First-principles data

Ca4PbTe5 in I4/mmm
functional: PET-OMat-S (machine-learned potential)
formation energy: -1.40 eV per atom